Computed values

Crystal & Symmetry & Method & Phonon contribution to the basal-plane electrical resistivity at 300 K [uOhm cm] & c-axis electron-phonon resistivity at 300 K [uOhm cm] & e-ph coupling constant & Electronic mean free path at T = 300 K [nm] \\
\hline
tetragonal ordered Hf$_{0.5}$Zr$_{0.5}$C & I4$_{1}$/amd, tetragonal & GGA-PBEsol & 15.40 & 15.15 & 0.172 & 23.20 \\